Task: estimate the r2SCAN meta-GGA result for Ca2CoIrN2 (space group Pmmm, no. 47).
Answer: field gradient Vzz (Co) -1.28 ×10²¹ V/m² and field gradient's asymmetry (Co) 0.77

Task: estimate the r²SCAN+rVV10 with HSE06 band edges result for Fd-3m C(110) on P21/m ZrS3(001).
Answer: valence offset (film less substrate) -0.27 eV and conduction offset (film less substrate) 3.07 eV

Task: estimate the r2SCAN meta-GGA result for Cr2RhIr (space group Cmmm).
Answer: energy above hull 9 meV/atom

Q: What does r²SCAN with HSE06 band edges give for Sb on Sn's site in rutile SnO2 (space group P42/mnm) (in the growth that favours it most) (remark: further charges may be stable)?
A: The formation energy with Fermi level at valence band top (charge 0) is 0.05 eV.

Q: What does r2SCAN meta-GGA give for BaIrP (space group Cmce)?
A: The quadrupole coupling size (Ir) is 935 MHz and the highest NQR line (Ir) is 468 MHz.

Task: estimate the HSE06 + spin-orbit coupling result for Ruddlesden–Popper Cs2SnI2Cl2 (space group I4/mmm, no. 139).
Answer: undoped Seebeck coefficient (a, 900 K) 55 μV/K

Task: estimate the r2SCAN meta-GGA result for HfCo2Zn (space group P4/mmm, no. 123) (remark: The state that began with all its spins parallel has lost its moments, and lies 14 meV per spin above this order in r2SCAN, which is far less than parallel spins do in the model. So its spins don't follow the model, and none of these values can be relied on).
Answer: Neel temperature 626 K

Task: estimate the r2SCAN meta-GGA result for iridium-193 Mössbauer spectra of MgIrAl5 (space group P4/mmm, no. 123).
Answer: quadrupole splitting (Ir) 2.28 mm/s, field gradient Vzz (Ir) 14.8 ×10²¹ V/m² and field gradient's asymmetry (Ir) 0.00

Task: estimate the PBE0 result for rhombohedral Bi2Se3 (space group R-3m).
Answer: lattice constant a 4.147 Å and lattice constant c 31.410 Å
Experimentally, it has a = 4.138 Å.

Q: What does r2SCAN meta-GGA give for Mg3IrAg2In3 (space group P-62m, no. 189)?
A: The quadrupole coupling size (Ir) is 61.0 MHz, the highest NQR line (Ir) is 30.5 MHz and the field gradient Vzz (Ag) is 1.17 ×10²¹ V/m².

Q: What does r²SCAN+rVV10 with HSE06 band edges give for a R-3m Bi2Te2Se(0001)/Pnma CuSbS2(100) junction (remark: this method missed its lab check)?
A: The valence offset (film less substrate) is -0.29 eV and the conduction offset (film less substrate) is -1.64 eV.

Task: estimate the r2SCAN meta-GGA result for gold-197 Mössbauer spectra of Ti3AuC (space group P21/m, no. 11).
Answer: quadrupole splitting (Au) -2.13 mm/s, field gradient Vzz (Au) -19.3 ×10²¹ V/m² and field gradient's asymmetry (Au) 0.52

Task: estimate the r2SCAN meta-GGA result for NbCoAuZn (space group P4mm, no. 99).
Answer: quadrupole coupling size (Co) 5.95 MHz, highest NQR line (Co) 1.27 MHz, field gradient Vzz (Au) -11.3 ×10²¹ V/m², field gradient's asymmetry (Au) 0.00, quadrupole coupling size (Au) 150 MHz and highest NQR line (Au) 74.8 MHz

Task: estimate the r2SCAN meta-GGA result for La3Pt13B2 (space group P6/mmm, no. 191).
Answer: field gradient Vzz (B) -0.30 ×10²¹ V/m², quadrupole coupling size (B) 0.295 MHz and highest NQR line (B) 0.147 MHz

Task: estimate the GW (G0W0 from r²SCAN) result for CuMg2InS4 (space group I-42m, no. 121).
Answer: calculated least direct gap 2.58 eV, calculated band gap with spin-orbit coupling 2.55 eV and calculated least direct gap with spin-orbit coupling 2.55 eV

Q: What does r²SCAN+rVV10 give for C2H13B11KNO (space group C2/m, no. 12) (T/K = 300)?
A: The lattice thermal conductivity within one 100 nm grain (a) is 0.49 W/(m K), the lattice thermal conductivity within one 100 nm grain (b) is 0.40 W/(m K) and the lattice thermal conductivity within one 100 nm grain (c) is 0.59 W/(m K).

Q: What does r²SCAN + spin-orbit coupling give for Ta5Cr4Fe (space group P4/mmm)?
A: The magnetic anisotropy constant is -0.24 MJ/m³ and the magnetic anisotropy energy is -0.045 meV per magnetic atom.

Task: estimate the HSE06, corrected for spin-orbit coupling result for ErAu (space group Pm-3m, no. 221).
Answer: formation energy -0.90 eV per atom

Q: What does r2SCAN meta-GGA give for Ba3TiP3 (space group Cmce)?
A: The Curie temperature is 31 K.

Task: estimate the HSE06 hybrid DFT result for a silicon-on-copper antisite defect in Cu2SiSeS2 (space group Imm2, no. 44) (remark: further charges may be stable).
Answer: transition level above valence band (+3/+1) 0.00 eV, transition level below conduction band (+3/+1) 1.26 eV, transition level above valence band (+1/-1) 1.03 eV and transition level below conduction band (+1/-1) 0.24 eV

Task: estimate the r²SCAN + spin-orbit coupling result for Cu2MgMnS4 (space group I-42m, no. 121).
Answer: orbital moments (spins along c, Mn) -0.002 μB, orbital moments (spins along c, S) -0.002 μB, orbital moments (spins along a, Mn) 0.003 μB and orbital moments (spins along a, S) -0.002 μB

Task: estimate the r²SCAN+rVV10 result for gold-197 Mössbauer spectra of BaAu2SiTe4 (space group I222, no. 23).
Answer: quadrupole splitting (Au) -3.82 mm/s, field gradient Vzz (Au) -35.9 ×10²¹ V/m² and field gradient's asymmetry (Au) 0.15

Task: estimate the PBE0 result for L10 PtHg.
Answer: formation energy -0.14 eV per atom

Task: estimate the r²SCAN+rVV10 result for Cu(O2)F2 (space group C2/m, no. 12).
Answer: electron mass within layers 13 m_e, electron density of states mass 20 m_e, effective density of conduction states at 300 K 2.3e+21 per cm³, distance to the next conduction band of its spin 0.00 eV, distance to the conduction bottom of the other spin 1.55 eV and hole mass 12 m_e

Q: What does r2SCAN meta-GGA give for La2AuZn4Si3 (space group P-4m2, no. 115)?
A: The field gradient Vzz (Au) is -22.9 ×10²¹ V/m² and the field gradient's asymmetry (Au) is 0.00.

Task: estimate the r2SCAN meta-GGA result for ErPt4In (space group F-43m).
Answer: field gradient Vzz (Pt) -31.4 ×10²¹ V/m² and field gradient's asymmetry (Pt) 0.00

Q: What does HSE06 + spin-orbit coupling give for Ca5Ga2Sb6 (space group Pbam)?
A: The undoped Seebeck coefficient (c, 300 K) is -35 μV/K.

Q: What does G0W0 from r²SCAN, plus r²SCAN's shift by spin-orbit coupling give for K2CuNbS4 (space group Fddd, no. 70) (after r2SCAN+rVV10 structural relaxation)?
A: The calculated band gap is 3.47 eV.

Q: What does r²SCAN + spin-orbit coupling give for free holes in BaSr2Te3 (space group P-3m1, no. 164)?
A: The Seebeck coefficient at 600 K (doping 1e+21 per cm³) is 56 μV/K.

Task: estimate the r2SCAN meta-GGA result for the 4H-SiC–a-Sr0.7Si0.3O1.3 interface (remark: a learned potential made the glass).
Answer: insulator density 3.875 g/cm³ and insulator's optical permittivity 2.813

Q: What does r2SCAN meta-GGA give for Sc2MgAg2Au2In (space group P-4m2, no. 115)?
A: The field gradient Vzz (Au) is 1.75 ×10²¹ V/m², the field gradient's asymmetry (Au) is 0.54, the quadrupole coupling size (Au) is 23.1 MHz and the highest NQR line (Au) is 12.1 MHz.

Task: estimate the r2SCAN meta-GGA result for Mg2VAu8 (space group C2/m, no. 12).
Answer: field gradient's asymmetry (Mg) 0.19, field gradient Vzz (V) 1.41 ×10²¹ V/m² and field gradient's asymmetry (V) 0.57